Computed values

Compound; Symmetry; Method; Atomic volume [Å³ per atom]
BaMgS2; R-3m; GGA-PBE; 25